Computed values

compound  space group  theory  result  measured
RaCd18Zn17Se36  P-4m2  HSEsol  calculated density 5.60 g cm⁻³; energy above the convex hull of competing phases 37 meV per atom  -
RhBi2  P31m  DFT-r2SCAN  calculated density 11.10 g cm⁻³; energy above the convex hull of competing phases 64 meV per atom; cohesive energy (E_coh) 3.49 eV/atom; DOS(E_F) 0.44 per eV per atom  RhBi2 (α, P21/c): density = 11.94 g/cm³ (X-ray)